According to rev-vdW-DF2, the elementary step AlCl3I* → AlCl2I* + Cl* at the Al/Sc-terminated (111) surface of Al3Sc has an Al–Cl distance in the transition state, breaking bond of 2.29 Å, an imaginary frequency of the transition state (magnitude, rigid slab) of 80 1/cm, a Bader charge on the adsorbate in the transition state (net) of -0.93 e and a zero-point energy correction to the forward activation energy of -0.02 eV.
At the rev-vdW-DF2 level, Al(CH$_3$CH(CH$_2$)CH$_3$)Cl$_2$* → Al(CH$_3$CH(CH$_2$)CH$_3$)Cl* + Cl* on the Al-terminated Al$_3$Ti(110) surface shows an Al–Cl distance in the transition state, breaking bond of 3.25 Å, an imaginary frequency of the transition state (magnitude, rigid slab) of 63 1/cm, a Bader charge on the adsorbate in the transition state (net) of -1.34 e and a zero-point energy correction to the forward activation energy of -0.01 eV.
According to rev-vdW-DF2, AlClF$_2$(a) → AlF$_2$(a) + Cl(a) on CoAl(110)-Al/Co has an Al–Cl distance in the transition state, breaking bond of 2.62 Å, an imaginary frequency of the transition state (magnitude, rigid slab) of 91 1/cm, a Bader charge on the adsorbate in the transition state (net) of -0.34 e and a zero-point energy correction to the forward activation energy of -0.02 eV.
According to rev-vdW-DF2, the dissociation of adsorbed Al(CH$_3$CH(CH$_2$)CH$_3$)Cl into adsorbed Al(CH$_3$CH(CH$_2$)CH$_3$) and adsorbed Cl on the Al-terminated RuAl(100) surface has an Al–Cl distance in the transition state, breaking bond of 3.83 Å, an imaginary frequency of the transition state (magnitude, rigid slab) of 8 1/cm, a Bader charge on the adsorbate in the transition state (net) of 0.07 e and a zero-point energy correction to the forward activation energy of -0.01 eV.
At the rev-vdW-DF2 level, Al(CH$_3$)$_2$Cl$_2$(a) → Al(CH$_3$)$_2$Cl(a) + Cl(a) on IrAl(110)-Al/Ir shows an Al–Cl distance in the transition state, breaking bond of 2.93 Å, an imaginary frequency of the transition state (magnitude, rigid slab) of 50 1/cm, a Bader charge on the adsorbate in the transition state (net) of -0.28 e and a zero-point energy correction to the forward activation energy of -0.01 eV.
According to rev-vdW-DF2, the elementary step AlCl2I* → AlClI* + Cl* at the Al/Ni-terminated (110) surface of NiAl has an Al–Cl distance in the transition state, breaking bond of 3.35 Å, an imaginary frequency of the transition state (magnitude, rigid slab) of 69 1/cm, a Bader charge on the adsorbate in the transition state (net) of -0.30 e and a zero-point energy correction to the forward activation energy of -0.01 eV.
At the rev-vdW-DF2 level, AlClI(a) → AlI(a) + Cl(a) on the Al-terminated (110) face of Al$_3$Ta shows an Al–Cl distance in the transition state, breaking bond of 3.32 Å, an imaginary frequency of the transition state (magnitude, rigid slab) of 71 1/cm and a zero-point energy correction to the forward activation energy of -0.01 eV.
According to rev-vdW-DF2, *Al(C$_2$H$_5$)$_2$Cl → *Al(C$_2$H$_5$)$_2$ + *Cl on theta-CuAl$_2$(001) (Al-terminated) has an Al–Cl distance in the transition state, breaking bond of 2.98 Å, an imaginary frequency of the transition state (magnitude, rigid slab) of 65 1/cm, a Bader charge on the adsorbate in the transition state (net) of -0.93 e and a zero-point energy correction to the forward activation energy of -0.02 eV.